Calculated properties

crystal	symmetry	case	theory	remark	result
SnZrNb2S8	#156	-	GFN1-xTB (tight binding)	doubtful: it relaxed to a cell whose proportions differ from the given one's by over 8%	average volume per atom 18 Å³/atom
YAlO3	R-3c	+0.75% biaxial strain in the (0001) plane	r²SCAN	without LO-TO splitting	highest Γ-point phonon frequency 769 cm-1
PTaO4	#65	-	GGA-PBEsol	doubtful	Hill-averaged shear modulus G_H 149.1 GPa; VRH-averaged elastic modulus E 378.6 GPa; ν (Hill average) 0.269; longitudinal sound speed in the polycrystalline material 7.663 km s⁻¹; transverse acoustic velocity v_T in polycrystalline form 4.305 km s⁻¹; Debye temperature from elastic constants 673.6 K
cubic perovskite KNiF3	Pm-3m	-	LDA+U	not the ground state	lowest zone-center optical phonon frequency (negative if imaginary) 153.9 cm-1
ordered Cd0.5Hg0.5S	#115	-	PBE0	-	calculated direct band gap 1.695 eV
GeBi3SbTe7	#156	-	rev-vdW-DF2	-	electron effective mass 0.11 m₀
CaCu5-type lanthanum pentanickel	#191	-	GGA-PBEsol	-	net magnetic moment μ 0.2 μB/atom
Cu4PdNiSn2	#25	-	MACE-MPA-0 (machine-learned potential)	-	Hill-averaged shear modulus G_H 39.34 GPa; VRH-averaged elastic modulus E 106.7 GPa; ν (Hill average) 0.355; longitudinal sound speed in the polycrystalline material 4.312 km s⁻¹; transverse acoustic velocity v_T in polycrystalline form 2.042 km s⁻¹; Debye temperature from elastic constants 280.9 K
PdAu4Cu3Sn4	#12	ε_[001] = -2.4%, uniaxial	GGA-PBE	-	N(E) within ~0.4 eV of E_F 0.338 states/eV per atom
tetragonal yttrium oxychloride	-	(001)-plane biaxial strain: +1.5%	mBJ	-	electron effective mass 1.00 m₀
ordered Rb0.6Na0.4Br	#139	(001)-plane biaxial strain: +1.5%	GGA-PBE	-	cell length a 4.845 Å; length of lattice vector c 32.96 Å; ρ_calc 3.013 g/cm³; mean nearest-neighbor separation 3.206 Å; shortest center-to-vertex distance in the Rb coordination polyhedron 3.287 Å; longest Rb–X distance (X = first-shell neighbor) 3.572 Å
CuCdZnO3	Imm2	-	GGA-PBE	-	maximum site-projected spin moment 0.588 Bohr magnetons
zinc metasilicate	#155	-	MACE-MPA-0 (machine-learned potential)	-	elastic tensor component C44 78.84 GPa; ν (Hill average) 0.332; longitudinal sound speed in the polycrystalline material 7.758 km s⁻¹; transverse acoustic velocity v_T in polycrystalline form 3.894 km s⁻¹; Debye temperature from elastic constants 621.0 K
CrVO3	#161	under +4.5% shear between [1-100] and [11-20]	LDA	-	calculated band-gap energy 0.0 eV
GeC	F-43m	on the lattice of SiC	LDA	-	hole effective mass (harmonic mean over directions) 0.379 m₀
ordered Hg0.5Cd0.5Se0.5Te0.5	#160	-	GGA-PBEsol	-	ρ_calc 8.685 g/cm³; mean nearest-neighbor separation 2.875 Å; cell length a 4.101 Å; length of lattice vector c 20.46 Å; avg. NN distance at the Cd site (6 neighbors) 2.898 Å